Calculated properties

At the MACE-MPA-0 (machine-learned potential) level, NiAgCu₂ (#164) shows a bulk modulus B of 118 GPa. At the DFT (PBEsol) level, Mg₂CdZnO₄ (#156) shows a bulk modulus B of 118 GPa.